DFT results

Q: What does r2SCAN on HSE06 geometries give for interstitial N in beta-Si3N4 (P63/m) (charge -2, spin 1/2, about C1 symmetry, nucleus: N with 3 Si at 1.70 to 1.86 Å, 2.07 Å from the atom with the most spin) (remark: this charge is never the stable one)?
A: The ¹⁴N nuclear quadrupole coupling constant is 0.49 MHz and the net unpaired spin inside the atomic Voronoi polyhedron is 0.349 electrons.

Task: estimate the r2SCAN on HSE06 geometries result for Si_N in aluminum nitride (charge +2, spin 3/2, about C3v symmetry, nucleus: N with 4 Al at 1.86 to 1.91 Å, 2.94 Å from the atom with the most spin, mean of 3 alike).
Answer: ¹⁴N nuclear quadrupole coupling constant -0.32 MHz and net unpaired spin inside the atomic Voronoi polyhedron 0.111 electrons

Task: estimate the r2SCAN on HSE06 geometries result for Fe on Ga's site in wurtzite GaN (P63mc) (charge 0, spin 5/2, about C3v symmetry, nucleus: N with 3 Ga at 1.95 Å and 1 Fe at 1.97 Å, 1.97 Å from the atom with the most spin).
Answer: ¹⁴N nuclear quadrupole coupling constant -0.74 MHz and net unpaired spin inside the atomic Voronoi polyhedron 0.184 electrons

Task: estimate the r2SCAN on HSE06 geometries result for P_Si in orthorhombic disilicon dinitride oxide (#36) (charge -2, spin 1/2, about C1 symmetry, nucleus: N with 2 Si at 1.63 Å, 2.68 Å from the atom with the most spin) (remark: this charge is never the stable one).
Answer: ¹⁴N nuclear quadrupole coupling constant 0.96 MHz and net unpaired spin inside the atomic Voronoi polyhedron 0.087 electrons